Q: What does PBE0@PBE give for the (010) surface of Ta2O5 (Pmmn) (19.5 Å film)?
A: The calculated band gap Eg is 3.53 eV.
When bulk Ta2O5 (phase not stated) is measured, the band gap is 3.9 eV.

Q: What does LDA give for the (112̄0) surface of sudburyite (PdSb) (P6₃/mmc) (thickness t = 6.1 Å)?
A: The density of states N(E) averaged over approximately EF ± 0.2 eV is 0.647 states/eV per atom.

Task: estimate the HSE03 result for In2Al2P3Bi (Pm).
Answer: calculated widest gap in the density of states around EF 0.661 eV and calculated HOMO-LUMO energy gap ΔEHL 0.661 eV

Task: estimate the PBEsol result for a thin film exposing the (001) face of AuAl (slab thickness of about 12 Å).
Answer: cell parameter a 3.526 angstrom, b-axis lattice constant 6.182 angstrom, avg. NN distance rNN 2.571 angstrom and thickness between the outermost atoms 10.90 angstrom

Task: estimate the HSEsol result for HfZrTi2O8 (Cmm2).
Answer: calculated widest gap in the density of states around EF 3.856 eV and calculated HOMO-LUMO energy gap ΔEHL 3.856 eV

Task: estimate the PBE result for neutral boron at an interstitial site in face-centered cubic Pd (27-atom supercell, elemental reference states).
Answer: defect formation enthalpy ΔHf -1.10 eV

Q: What does PET-MAD-S 1.6 (machine-learned potential) give for ordered Si₂.₅Ge₀.₅N₄ (R3̄m)?
A: The frequency of the highest optical mode at Γ in the computed cell is 950.0 1/cm and the formation energy referenced to the Fd3̄m phases of Ge₃N₄ and Si₃N₄ is 28.72 meV atom⁻¹.

Task: estimate the PBE+D3(BJ) result for ordered Hf₀.₅Zr₀.₅SeTe (Cm).
Answer: mean interlayer distance 6.348 angstrom